First-principles data

gaseous NbF5(PMe3), name: pentafluoro(trimethylphosphine)niobium; ωB97M-V//ωB97X-D3(BJ); Nb-centred 4d character of the orbital holding the additional electron in the structurally relaxed anion: 70 %; F-centred 2p character of the orbital holding the additional electron in the structurally relaxed anion: 20 %; residual weight of the relaxed anion's extra-electron orbital after projecting out the occupied free-atom shells: 9 %; root-mean-square (RMS) radius of the orbital occupied by the extra electron in the geometry-optimized anion: 1.4 Å
gaseous NbCl4(NEtMe), name: tetrachloro(ethylmethylamido)niobium; ωB97M-V//ωB97X-D3(BJ); Nb-centred 4d character of the orbital holding the additional electron in the structurally relaxed anion: 73 %; Cl-centred 3p character of the orbital holding the additional electron in the structurally relaxed anion: 18 %; residual weight of the relaxed anion's extra-electron orbital after projecting out the occupied free-atom shells: 6 %; root-mean-square (RMS) radius of the orbital occupied by the extra electron in the geometry-optimized anion: 1.6 Å